DFT results

Hf2Mo (Cmcm, no. 63) was studied in r2SCAN meta-GGA, where its calculated density equals 12.70 g/cm^3, its average nearest-neighbor distance equals 2.725 Å, its unit-cell edge length a equals 3.381 Å, its lattice constant b equals 14.22 Å, its cell parameter along the c axis equals 4.928 Å and its ⟨d⟩ from the Hf site to its 14 NNs equals 3.171 Å.
Within GGA-PBEsol, Tl3InP2As2 (C2, no. 5) is found to have a K0 of 52 GPa.
Within r2SCAN meta-GGA, HfTi2GeO8 (C2/m) is found to have a unit-cell edge length a of 9.149 Å, a lattice constant b of 6.040 Å, a cell parameter along the c axis of 4.619 Å, a calculated density of 6.178 g/cm^3, an average nearest-neighbor distance of 1.930 Å and a conventional-cell β of 90.45 deg.
Within MACE-MPA-0 (machine-learned potential), Y4AgCd (P4/mmm) is found to have a c44 of 33.28 GPa, a Poisson's ratio (Hill) of 0.293, a polycrystalline longitudinal elastic wave velocity vl of 3.796 km/s, a transverse acoustic velocity vT in polycrystalline form of 2.054 km/s and a Debye temperature from elastic constants of 223.8 K.
MnZn2CoSe4 (P-42m, no. 111) was studied in HSE03, where its lowest Γ-point phonon frequency excluding acoustic modes (imaginary reported as negative) equals 64.76 1/cm.
Lu2Co2Al (Immm, no. 71) was studied in GGA-PBEsol, where its electronic density of states near the Fermi level (within about 0.2 eV) equals 0.748 states/eV per atom, its GH equals 43.21 GPa, its E_Hill equals 115.1 GPa, its Poisson's ratio (Hill) equals 0.332, its polycrystalline longitudinal elastic wave velocity vl equals 4.187 km/s and its transverse acoustic velocity vT in polycrystalline form equals 2.099 km/s.
Within BEEF-vdW, NaAlSe2 (R-3m, no. 166) is found to have a formation energy per atom of -0.99 eV atom⁻¹.
ScAlTa2O8 (Cmmm) was studied in rSCAN (remark: doubtful: it includes the strain energy of another functional's geometry), where its formation energy per atom equals -3.30 eV atom⁻¹.
Within GGA-PBEsol, Cu2Sn2AsBiSb2 (C2, no. 5) is found to have an average volume per atom of 27.3 Å3/atom.
ordered Sn0.125Si0.875 (I-42m, no. 121) was studied in GGA-PBEsol, where its lowest Γ-point phonon frequency excluding acoustic modes (imaginary reported as negative) equals 100.9 1/cm, its κl,avg (300 K) equals 33.72 W/m·K, its 300 K lattice thermal conductivity (LTC) transverse to the c axis equals 35.75 W/m·K, its c-axis lattice thermal conductivity at 300 K equals 29.66 W/m·K and its orientation-averaged phonon thermal conductivity at 300 K for isotopically pure material equals 36.26 W/m·K.
Within OFR2, Ba3OS2 (P-3m1, no. 164) is found to have a directional harmonic mean hole mass ⟨1/mh*⟩⁻¹ of 0.683 mₑ.
Within vdW-DF2, HfV2S4Se2 (P-3m1, no. 164) (fixed TiV2S4Se2 cell) is found to have a net magnetic moment μ of 0.23 μ_B/atom.